Simulation summary

methylated amorphous SiO2 (a model of SiOCH), with 2.8 Si-CH3 and 1.4 OH per nm², tetraisopropoxohafnium adsorbed, 1.45 nm² cell; transition-state theory on ωB97M-V//r2SCAN+rVV10 (remark: not checked against measurements; one patch of a glass that a learned potential made; the slab may have a lower form); Arrhenius activation energy of molecular desorption at 250 °C: 1.43 eV; base-10 logarithm of the rate constant for desorption of the intact molecule in s⁻¹ at 150 °C: 4.9; base-10 logarithm of the rate constant for desorption of the intact molecule in s⁻¹ at 250 °C: 8.2; base-10 logarithm of the rate constant for desorption of the intact molecule in s⁻¹ at 350 °C: 10.4; base-10 logarithm of the rate constant for desorption of the intact molecule in s⁻¹ at 450 °C: 12.0